DFT results

cobalt osmium fluoride CoOsF₆ (space group R-3, #148)
functional: r²SCAN+U
density ρ: 5.94 g/cc